Simulation summary

## unterminated Ru(0001) versus AlN(0001) bearing three NH2 and one NH3 per four top-layer Al atoms (one on each atom), initial uptake of bis(acetylacetonato)dicarbonylruthenium with no inhibitor, at 10 Pa precursor
transition-state theory on optB88-vdW//r2SCAN+rVV10 (no better than guessing on published processes) results
remark: r2SCAN+rVV10 missed its lab check on sticking probabilities; first steps on ideal surfaces, not a film's selectivity; this approach missed its lab check on selectivity; uptake on AlN may be too high; uptake on Ru(0001) may be too high
log10 of the uptake selectivity for Ru(0001) over AlN (ratio of rates) at 150 °C: 11.9
log10 of the uptake selectivity for Ru(0001) over AlN (ratio of rates) at 250 °C: 9.9
log10 of the uptake selectivity for Ru(0001) over AlN (ratio of rates) at 350 °C: 8.7